Calculated properties

r²SCAN+rVV10 gives BiCu2O4 (I4_1/a, no. 88) a bulk modulus of 162 GPa.
r²SCAN gives La3Ni3Zn (Cmcm) a bulk modulus of 70 GPa.
r²SCAN predicts that BaLa2MgO5 (Immm, no. 71) has a bulk modulus of 116 GPa.
r²SCAN gives YPd3S4 (Pm-3n, no. 223) a bulk modulus of 116 GPa.
r²SCAN+rVV10 predicts that MgZrN2 (I4_1/amd, no. 141) has a bulk modulus of 202 GPa.
r²SCAN+rVV10 gives NbOBr2Cl (C2, no. 5) a bulk modulus of 17 GPa.
r²SCAN+rVV10 gives UZrC2 (R-3m) a bulk modulus of 158 GPa.
r²SCAN predicts that Hf6C5N (C2/m) has a bulk modulus of 253 GPa.
r²SCAN predicts that YZrMn4Ge4 (P4/mmm, no. 123) has a bulk modulus of 93 GPa.
r²SCAN predicts that LiHgAsO4 (Pnma, no. 62) has a bulk modulus of 71 GPa.
r²SCAN gives BiSc2O2 (I4/mmm, no. 139) a bulk modulus of 86 GPa.
r²SCAN gives NaPt4Si4 (I422, no. 97) a bulk modulus of 142 GPa.